Computed values

LaRu2SiAs (I4mm)
functional: vdW-DF3-opt1
density of states within about 0.4 eV of the Fermi level: 0.439 states/eV per atom

Ca3MnN4 (Pmn2_1)
functional: PBEsol
density of states within about 0.4 eV of the Fermi level: 0.330 states/eV per atom
spin polarisation near the Fermi level: 83.67 %
largest spin moment on one atom: 0.746 μB

TiW (Pmmn), neutral Ti vacancy defect (next to 8 Ti and 6 W), 32-atom cell
functional: PBEsol
density of states within about 0.4 eV of the Fermi level: 1.123 states/eV per atom

Y4BiTe3 (I4/mmm), neutral Y vacancy defect (next to 1 Bi and 5 Te), 40-atom cell
functional: r²SCAN+SOC
density of states within about 0.4 eV of the Fermi level: 0.465 states/eV per atom

Y5Bi4Sb (Immm)
functional: WC
density of states within about 0.4 eV of the Fermi level: 0.175 states/eV per atom

Ti2Mo2S7Te (P3m1), Zr substituting for Ti (3-fold site), 1 in 8
functional: OFR2
density of states within about 0.4 eV of the Fermi level: 0.314 states/eV per atom
spin polarisation near the Fermi level: 18.73 %
net spin moment of the cell: 2.835 μB
largest spin moment on one atom: 0.536 μB

Ba4Mg3Zn (P4/mmm)
functional: r2SCAN
density of states within about 0.4 eV of the Fermi level: 0.898 states/eV per atom

CaYPd6 (P4/mmm), neutral Y-on-Pd antisite (next to 4 Ca and 8 Pd), 32-atom cell
functional: PBEsol
density of states within about 0.4 eV of the Fermi level: 0.503 states/eV per atom